Simulation summary

r2SCAN, from the optical spectrum predicts that the scandium platinum silicide Sc5Pt9Si7 (P-6, hexagonal) (wavelength: 633, thickness: 10) has a plasma frequency of the Drude term of 1.36 eV.